## tetragonal HfZr₂CN₂ (space group I4/mmm), silicon at the carbon position, 1 in 5
HSE06 results
density of states within about 0.4 eV of the Fermi level: 0.227 states/eV per atom

## tetragonal ordered LaPt₂Ga₁.₅Al₀.₅ (space group P-4m2)
HSEsol results
density of states within about 0.4 eV of the Fermi level: 0.521 states/eV per atom

## tetragonal Cd₃SnS₄ (space group P4/mmm), antimony at the sulfur position (next to 5 Cd and 1 Sn), 1 in 16
LDA results
density of states within about 0.4 eV of the Fermi level: 0.156 states/eV per atom

## La5Zn2Sn (space group I4/mcm), neutral La interstitial, 32-atom cell
MS-PBEl results
density of states within about 0.4 eV of the Fermi level: 0.995 states/eV per atom

## hexagonal Hf₃Rh₂In₃ (space group P-62m)
r2SCAN+rVV10 results
density of states within about 0.4 eV of the Fermi level: 0.415 states/eV per atom

## orthorhombic NbAu (space group Cmme), vanadium at the niobium position, 1 in 16
HSE06 results
density of states within about 0.4 eV of the Fermi level: 0.523 states/eV per atom

## orthorhombic La₂PtNi₄Sb₃ (space group C222), tin at the antimony position (5-fold site), 1 in 9
HSE06 results
density of states within about 0.4 eV of the Fermi level: 0.436 states/eV per atom

## tetragonal BaIn₂Sb (space group P4mm), neutral antisite antimony on the indium sublattice, 32-atom cell
PBEsol results
density of states within about 0.4 eV of the Fermi level: 0.354 states/eV per atom